Q: What does r2SCAN+rVV10 give for cubic RbF(100)/orthorhombic CsO(011)?
A: The work of separation W_sep is 0.168 J m-2, the closest atomic contact across the interface is 3.22 Å and the interface dipole is 0.237 eV.